Simulation summary

* SnBiSbTe$_4$, 2D form, uniaxially strained in-plane by +2%, normal to a shortest lattice vector: DFT-PBEsol E$_{vac}$ − E$_{CBM}$ 4.5 eV
* SnGe$_3$O$_8$ [Immm, no. 71]: GLLB-SC orientationally averaged effective hole mass (harmonic average) 1.705 m₀
* In$_2$F [P-3m1, no. 164]: DFT-PBEsol ΔE$_f$ -1.1 eV/atom
* Pb2AlNbO6 [P4/mmm], +3.6% biaxial strain in the (110) plane: DFT-PBEsol calculated energy gap 1.1 eV